First-principles data

[r2SCAN] 4H-SiC, hydrogen interstitial next to an arsenic-on-silicon substitution, k-type Si site, M = 1 μB (q = +1), M = 0 μB (q = 0), metastable structure at q = 0 (remark: one charge is never the lowest (negative U)): mass-weighted displacement ΔQ between the charge states (+1/0) = 1.35 amu^½ Å, largest displacement of an atom between the charge states (+1/0) = 0.25 Å
[HISS] wurtzite GaN in P63mc, calcium-on-gallium substitution next to a boron-on-gallium substitution, spin state with total moment 1 μB for defect charge 0 and 0 μB for defect charge -1: mass-weighted displacement ΔQ between the charge states (0/-1) = 2.21 amu^½ Å, largest displacement of an atom between the charge states (0/-1) = 0.21 Å